DFT results

β-Si3N4(0001) with 6.0 NH2 and 6.0 NH per nm², surface N atom (bonded to 2 H and Si, and to Ga of the adsorbate; donating 2 H bonds to N; 0.1 Å below the adsorbate-free surface's top heavy atom) beside intact adsorbed GaCl3, coverage 0.67 per nm²
functional: r2SCAN on r2SCAN+rVV10 geometries
N Bader charge (ground state): -1.63 e
Bader charge on N in the core-hole state, including the charge of the hole: -1.46 e

silanol-terminated SiO2 (α-cristobalite, (101) face) with 4.9 single ≡Si–OH sites per nm², N atom (in C6H18N3Si; bonded to 2 C and Si; accepting an H bond from O) of the adsorbed product of the step O-H* + SiH(NMe2)3 → O-Si(NMe2)3* + H2, surface coverage 0.61 nm⁻²
functional: r2SCAN on r2SCAN+rVV10 geometries
remark: the product may have lower forms
N Bader charge (ground state): -1.51 e
Bader charge on N in the core-hole state, including the charge of the hole: -1.32 e
Bader electrons gained by the adsorbate upon core-hole creation (overestimates the charge transfer): 0.12

α-GaN, Sb-on-N substitution, charge 0, atom: N with 4 Ga at 1.96 to 1.97 Å, 5.1 Å from the defect
functional: DFT (r2SCAN)
net Bader charge on N in the ground state: -1.63 e
change in N Bader charge relative to the perfect crystal: -0.02 e

AlN(0001), with NH2 on three in four of the top Al atoms and NH3 on the rest, surface N atom (bonded to 3 H and Al; donating 2 H bonds to N, donating an H bond to O; 0.1 Å below the adsorbate-free surface's top heavy atom) beside reacted hexafluoroacetylacetone (enol) (split into C5HF6O2 (with no bond to the surface) and H (on N)), coverage 1.00 per nm²
functional: r2SCAN on r2SCAN+rVV10 geometries
remark: the slab has an unscreened polarization field; other products may be lower
N Bader charge (ground state): -1.55 e
Bader charge on N in the core-hole state, including the charge of the hole: -1.45 e